We ran hybrid DFT (HSE06) on Ba2Au5As3 (space group P-4m2) and found that its calculated bandgap energy is 0.0 eV.

We ran DFT-PBEsol on a HfMoAs(10-10) slab (space group P-62m) (12.2 Å thick layer) and found that its calculated bandgap energy is 0.0 eV.

When a sheet of Mg2Al2S3Te2 (space group P-3m1) (1 layer) is calculated with DFT (LDA), the calculated bandgap energy is 2.4 eV.

We ran HISS on an Y2Al3Si2(100) slab (space group C2/m) (9.9 Å thick layer) and found that its calculated bandgap energy is 0.0 eV.

We ran HISS on PbMn2Br6 (space group C2/m) and found that its calculated bandgap energy is 3.9 eV.

We ran DFT (LDA) on a Mg2InBi(100) slab (space group Pmmn) (13.3 Å thick layer) and found that its calculated bandgap energy is 0.0 eV.

We ran r²SCAN+SOC on the (11-20) surface of IrCu3 (space group R-3m) (6.5 Å film) and found that its calculated bandgap energy is 0.0 eV.

We ran hybrid DFT (HSE06) on AgAu3In4O8 (space group R-3m) and found that its calculated bandgap energy is 1.3 eV.

We ran HISS on the (100) surface of LaFeSi3 (space group I4mm) (6.2 Å film) and found that its calculated bandgap energy is 0.0 eV.

When CaNiGe (space group P4/nmm) is calculated with hybrid DFT (HSE06), the calculated bandgap energy is 0.0 eV.

We ran DFT (r2SCAN) on Th2Pd2In (space group P4/mbm) and found that its calculated bandgap energy is 0.0 eV.

We ran hybrid DFT (HSE06) on a Ba2Y2O5(010) slab (space group C2/m) (6.4 Å thick layer) and found that its calculated bandgap energy is 3.2 eV.

We ran hybrid DFT (HSE06) on the (11-20) surface of La2RhPtP2 (space group P-6m2) (8.3 Å film) and found that its calculated bandgap energy is 0.0 eV.

When RuIr2 (space group Immm) is calculated with hybrid DFT (HSE06), the calculated bandgap energy is 0.0 eV.

When CdSnO2 (space group P2_1/m) is calculated with HSE12, the calculated bandgap energy is 1.8 eV.

When a FePtCu2(100) slab (space group I-4m2) (5.5 Å thick layer) is calculated with DFT (r2SCAN), the calculated bandgap energy is 0.0 eV.

We ran hybrid DFT (HSE06) on Ba5Au2O8 (space group I4/mmm) and found that its calculated bandgap energy is 2.8 eV.

When a Ga4P3Sb(010) slab (space group Cm) (7.9 Å thick layer) is calculated with DFT (r2SCAN), the calculated bandgap energy is 1.3 eV.

We ran DFT-PBEsol on Ni3AgSn2Sb (space group Cm) and found that its calculated bandgap energy is 0.0 eV.

We ran hybrid DFT (HSE06) on FrZnI3 (space group Cmc2_1) and found that its calculated bandgap energy is 4.1 eV.

We ran hybrid DFT (HSE06) on a BaIr(11-20) slab (space group R-3m) (6.5 Å thick layer) and found that its calculated bandgap energy is 0.0 eV.

When a CuSnSbSe3(100) slab (space group P2_1/m) (8.1 Å thick layer) is calculated with DFT (r2SCAN), the calculated bandgap energy is 0.0 eV.

We ran DFT-PBEsol on a Ta6Mo(10-10) slab (space group R-3) (10.5 Å thick layer) and found that its calculated bandgap energy is 0.0 eV.

We ran optB86b-vdW on YNiIn2 (space group Cmcm) and found that its calculated bandgap energy is 0.0 eV.

We ran r²SCAN+D3(BJ)-ATM on an InGaF6(11-20) slab (space group R-3) (5.2 Å thick layer) and found that its calculated bandgap energy is 4.7 eV.

When a Rb2AuCl(10-10) slab (space group R-3m) (8.1 Å thick layer) is calculated with DFT-PBEsol, the calculated bandgap energy is 0.8 eV.

When a cubic K2GeF6(110) slab (11.6 Å thick layer) is calculated with HISS, the calculated bandgap energy is 9.7 eV.

When a (101) film of Au2In (about 9 Å thick) is calculated with MS-PBEl, the calculated bandgap energy is 0.0 eV.

When a Ta5Pd(110) slab (space group P4/mmm) (9.3 Å thick layer) is calculated with r²SCAN+SOC, the calculated bandgap energy is 0.0 eV.

When an IrRhCoNi(11-20) slab (space group R3m) (7.9 Å thick layer) is calculated with HISS, the calculated bandgap energy is 0.0 eV.

When Ca5RhPd4 (space group P4/mmm) is calculated with hybrid DFT (HSE06), the calculated bandgap energy is 0.0 eV.

When a Rb2PdI6(101) slab (space group I4/m) (12.7 Å thick layer) is calculated with DFT-PBEsol, the calculated bandgap energy is 0.4 eV.